an adlayer of MeCp on Hf/N-terminated HfN(100), 1.54 nm² cell by optB88-vdW//rev-vdW-DF2 (remark: not checked against measurements) => mean formation energy per adsorbate (0.6 per nm², against CH4(g) and H2(g)) 4.33 eV, mean formation energy per adsorbate (1.3 per nm², against CH4(g) and H2(g)) 4.38 eV, mean formation energy per adsorbate (1.9 per nm², against CH4(g) and H2(g)) 4.35 eV, mean formation energy per adsorbate (2.6 per nm², against CH4(g) and H2(g)) 4.37 eV, mean formation energy per adsorbate (3.2 per nm², against CH4(g) and H2(g)) 4.74 eV
CN adsorbed on Ni/Si-terminated NiSi(111), 1.16 nm² cell by r²SCAN+rVV10//rev-vdW-DF2 (remark: not checked against measurements; the surface itself rearranges) => mean formation energy per adsorbate (8.6 per nm², against CH4(g), NH3(g) and H2(g)) 2.93 eV, mean formation energy per adsorbate (10.4 per nm², against CH4(g), NH3(g) and H2(g)) 3.20 eV
an adlayer of atomic O on Sc/Si-terminated ScSi(010) (axes c < a < b), 1.16 nm² cell by optB88-vdW//rev-vdW-DF2 (remark: not checked against measurements; the surface itself rearranges; at best metastable in rev-vdW-DF2; the program warned about an electronic state; may be far too high, as forms that rebuild the surface were set aside) => mean formation energy per adsorbate (16.3 per nm², against O2(g)) -4.24 eV
an adlayer of Cp on Ru(10-11), 0.93 nm² cell by optB88-vdW//rev-vdW-DF2 (remark: not checked against measurements; a forced packing, past saturation) => mean formation energy per adsorbate (4.3 per nm², against CH4(g) and H2(g)) 4.62 eV
Al(CH3)/W(110), 1.14 nm² cell by optB88-vdW//rev-vdW-DF2 (remark: not checked against measurements; lies above a mixture of thinner and denser layers in rev-vdW-DF2) => mean formation energy per adsorbate (3.5 per nm², against Al(s), CH4(g) and H2(g)) -1.03 eV
adlayer of Cp on Si-terminated hexagonal MoSi2(10-11), 1.07 nm² cell by optB88-vdW//rev-vdW-DF2 (remark: not checked against measurements) => mean formation energy per adsorbate (0.9 per nm², against CH4(g) and H2(g)) 5.36 eV, mean formation energy per adsorbate (1.9 per nm², against CH4(g) and H2(g)) 5.47 eV, mean formation energy per adsorbate (2.8 per nm², against CH4(g) and H2(g)) 5.59 eV, mean formation energy per adsorbate (3.7 per nm², against CH4(g) and H2(g)) 5.60 eV, mean formation energy per adsorbate (5.6 per nm², against CH4(g) and H2(g)) 6.20 eV
adlayer of CH3C on the Al-terminated (110) surface of Al3Ta, 1.4 nm² cell by RPBE//rev-vdW-DF2 (remark: not checked against measurements; the surface itself rearranges; lies above a mixture of thinner and denser layers in rev-vdW-DF2) => mean formation energy per adsorbate (8.6 per nm², against CH4(g) and H2(g)) 3.42 eV
adlayer of dmap on Al-terminated θ-CuAl2(001), 1.83 nm² cell, dmap: 1-dimethylamino-2-propoxide by optB88-vdW//rev-vdW-DF2 (remark: not checked against measurements; the surface itself rearranges; at best metastable in rev-vdW-DF2; may be far too high, as forms that rebuild the surface were set aside) => mean formation energy per adsorbate (5.5 per nm², against CH4(g), H2O(g), NH3(g) and H2(g)) 3.98 eV
an adlayer of N(CH3)2 on Si-terminated HfSi(210) (axes b < c < a), 1.07 nm² cell by rev-vdW-DF2 (remark: not checked against measurements; the surface itself rearranges; a forced packing, past saturation) => mean formation energy per adsorbate (7.5 per nm², against CH4(g), NH3(g) and H2(g)) 2.51 eV
layer of adsorbed OH on Si-terminated TiSi(210) (lattice parameters b < c < a), 0.97 nm² cell by optB88-vdW//rev-vdW-DF2 (remark: not checked against measurements; at best metastable in rev-vdW-DF2) => mean formation energy per adsorbate (8.2 per nm², against H2O(g) and H2(g)) -1.00 eV, mean formation energy per adsorbate (10.3 per nm², against H2O(g) and H2(g)) -0.96 eV
adlayer of RhCp on Si-terminated MnP-type RhSi(011) (axes b < a < c), 1.58 nm² cell by optB88-vdW//rev-vdW-DF2 (remark: not checked against measurements; the surface itself rearranges) => mean formation energy per adsorbate (4.4 per nm², against Rh(s), CH4(g) and H2(g)) 5.07 eV
CN adlayer on the N-terminated ε-TaN(10-11) surface, 1.12 nm² cell by rev-vdW-DF2 (remark: not checked against measurements; lies above a mixture of thinner and denser layers in rev-vdW-DF2) => mean formation energy per adsorbate (8.9 per nm², against CH4(g), NH3(g) and H2(g)) 2.22 eV
(CH3)3CN/Mo(110), 1.12 nm² cell by r²SCAN+rVV10//rev-vdW-DF2 (remark: not checked against measurements) => mean formation energy per adsorbate (0.9 per nm², against CH4(g), NH3(g) and H2(g)) 0.88 eV, mean formation energy per adsorbate (1.8 per nm², against CH4(g), NH3(g) and H2(g)) 0.87 eV, mean formation energy per adsorbate (2.7 per nm², against CH4(g), NH3(g) and H2(g)) 0.97 eV, mean formation energy per adsorbate (3.6 per nm², against CH4(g), NH3(g) and H2(g)) 1.00 eV
adlayer of CuCp on Cu(111), 0.9 nm² cell by r²SCAN+rVV10//rev-vdW-DF2 (remark: not checked against measurements; lies above a mixture of thinner and denser layers in rev-vdW-DF2) => mean formation energy per adsorbate (2.2 per nm², against Cu(s), CH4(g) and H2(g)) 6.30 eV
CH3O adlayer on the Si/Ti-terminated C54-TiSi2(131) surface (a < b < c), 1.11 nm² cell by RPBE//rev-vdW-DF2 (remark: not checked against measurements; the surface itself rearranges; at best metastable in rev-vdW-DF2; may be far too high, as forms that rebuild the surface were set aside) => mean formation energy per adsorbate (12.7 per nm², against CH4(g), H2O(g) and H2(g)) 1.77 eV, mean formation energy per adsorbate (13.6 per nm², against CH4(g), H2O(g) and H2(g)) 2.02 eV
cyclopentadienyl (Cp) adlayer on N/Ti-terminated TiN(100), 1.07 nm² cell by optB88-vdW//rev-vdW-DF2 (remark: not checked against measurements; a forced packing, past saturation) => mean formation energy per adsorbate (4.7 per nm², against CH4(g) and H2(g)) 5.61 eV, mean formation energy per adsorbate (5.6 per nm², against CH4(g) and H2(g)) 6.06 eV
adlayer of CN on the Si-terminated (10-12) surface of TaSi2, 1.53 nm² cell by rev-vdW-DF2 (remark: not checked against measurements) => mean formation energy per adsorbate (0.7 per nm², against CH4(g), NH3(g) and H2(g)) 1.88 eV, mean formation energy per adsorbate (2.6 per nm², against CH4(g), NH3(g) and H2(g)) 1.87 eV, mean formation energy per adsorbate (3.9 per nm², against CH4(g), NH3(g) and H2(g)) 1.94 eV, mean formation energy per adsorbate (6.5 per nm², against CH4(g), NH3(g) and H2(g)) 2.24 eV
CHC adsorbed on Al/Sc-terminated Al3Sc(111), 1.16 nm² cell by optB88-vdW//rev-vdW-DF2 (remark: not checked against measurements; lies above a mixture of thinner and denser layers in rev-vdW-DF2) => mean formation energy per adsorbate (3.4 per nm², against CH4(g) and H2(g)) 3.04 eV
C adatom overlayer on Al/Ru-terminated RuAl(110), 1.01 nm² cell by rev-vdW-DF2 (remark: not checked against measurements; lies above a mixture of thinner and denser layers in rev-vdW-DF2) => mean formation energy per adsorbate (9.9 per nm², against CH4(g) and H2(g)) 2.28 eV
NH adsorbed on Al/Ir-terminated IrAl(110), 1.02 nm² cell by optB88-vdW//rev-vdW-DF2 (remark: not checked against measurements) => mean formation energy per adsorbate (1.0 per nm², against NH3(g) and H2(g)) -0.20 eV, mean formation energy per adsorbate (3.9 per nm², against NH3(g) and H2(g)) -0.22 eV, mean formation energy per adsorbate (5.9 per nm², against NH3(g) and H2(g)) -0.23 eV, mean formation energy per adsorbate (7.8 per nm², against NH3(g) and H2(g)) -0.18 eV
NH adsorbed on Co/Si-terminated CoSi2(110), 1.21 nm² cell by r²SCAN+rVV10//rev-vdW-DF2 (remark: not checked against measurements; the surface itself rearranges; at best metastable in rev-vdW-DF2; may be too high, as it was run without spin) => mean formation energy per adsorbate (12.4 per nm², against NH3(g) and H2(g)) -0.30 eV
adlayer of RuCp on Ru/Si-terminated CsCl-type RuSi(110), 1.7 nm² cell by RPBE//rev-vdW-DF2 (remark: not checked against measurements; a forced packing, past saturation) => mean formation energy per adsorbate (4.7 per nm², against Ru(s), CH4(g) and H2(g)) 7.80 eV
adlayer of ZrCp on Si-terminated ZrSi2(021) (axes c < a < b), 1.53 nm² cell by optB88-vdW//rev-vdW-DF2 (remark: not checked against measurements) => mean formation energy per adsorbate (5.2 per nm², against Zr(s), CH4(g) and H2(g)) 4.06 eV
BH/Ir(111), 1.03 nm² cell by rev-vdW-DF2 => mean formation energy per adsorbate (15.5 per nm², against BH3(g) and H2(g)) -2.08 eV, mean formation energy per adsorbate (17.4 per nm², against BH3(g) and H2(g)) -1.85 eV, mean formation energy per adsorbate (21.3 per nm², against BH3(g) and H2(g)) -1.52 eV, mean formation energy per adsorbate (23.3 per nm², against BH3(g) and H2(g)) -1.35 eV
acac adlayer/CoAl(110) (Al/Co termination), 1.6 nm² cell, acac: acetylacetonate by rev-vdW-DF2 (remark: not checked against measurements) => mean formation energy per adsorbate (1.3 per nm², against CH4(g), H2O(g) and H2(g)) 3.47 eV, mean formation energy per adsorbate (3.1 per nm², against CH4(g), H2O(g) and H2(g)) 3.91 eV, mean formation energy per adsorbate (4.4 per nm², against CH4(g), H2O(g) and H2(g)) 4.60 eV
layer of CHC adsorbed on the (001) face of beta-Mo2N terminated by both molybdenum and nitrogen, 1.08 nm² cell by optB88-vdW//rev-vdW-DF2 (remark: not checked against measurements) => mean formation energy per adsorbate (9.3 per nm², against CH4(g) and H2(g)) 3.03 eV
an adlayer of CN on Si-terminated PtSi(011) (axes b < a < c), 1.58 nm² cell by rev-vdW-DF2 (remark: not checked against measurements; the surface itself rearranges) => mean formation energy per adsorbate (5.7 per nm², against CH4(g), NH3(g) and H2(g)) 2.53 eV, mean formation energy per adsorbate (6.3 per nm², against CH4(g), NH3(g) and H2(g)) 2.62 eV
an adlayer of OH on Co/Si-terminated CoSi(100), 1.17 nm² cell by rev-vdW-DF2 (remark: not checked against measurements; the surface itself rearranges) => mean formation energy per adsorbate (6.8 per nm², against H2O(g) and H2(g)) -0.71 eV, mean formation energy per adsorbate (8.5 per nm², against H2O(g) and H2(g)) -0.66 eV, mean formation energy per adsorbate (13.7 per nm², against H2O(g) and H2(g)) -0.46 eV
adlayer of iPr-amd on Ni-terminated δ-Ni2Si(100) (axes b < a < c), 1.57 nm² cell, iPr-amd: N,N'-diisopropylacetamidinate by rev-vdW-DF2 (remark: not checked against measurements; a forced packing, past saturation) => mean formation energy per adsorbate (2.5 per nm², against CH4(g), NH3(g) and H2(g)) 6.40 eV
an adlayer of OH on Si/Ti-terminated Ti5Si3(0001), 1.44 nm² cell by r²SCAN+rVV10//rev-vdW-DF2 (remark: not checked against measurements; the surface itself rearranges; run without spin, with rev-vdW-DF2's change with spin added) => mean formation energy per adsorbate (8.3 per nm², against H2O(g) and H2(g)) -1.45 eV, mean formation energy per adsorbate (12.5 per nm², against H2O(g) and H2(g)) -1.21 eV
adlayer of SiH3 on the Si-terminated (110) surface of Mo3Si, 1.35 nm² cell by RPBE//rev-vdW-DF2 (remark: not checked against measurements; at best metastable in rev-vdW-DF2) => mean formation energy per adsorbate (8.9 per nm², against SiH4(g) and H2(g)) 0.39 eV
Si-terminated tetragonal WSi2(112) with an adlayer of I atoms, 1.24 nm² cell by RPBE//rev-vdW-DF2 (remark: not checked against measurements) => mean formation energy per adsorbate (0.8 per nm², against I2(g)) -1.35 eV, mean formation energy per adsorbate (1.6 per nm², against I2(g)) -1.33 eV, mean formation energy per adsorbate (3.2 per nm², against I2(g)) -1.28 eV, mean formation energy per adsorbate (4.8 per nm², against I2(g)) -1.20 eV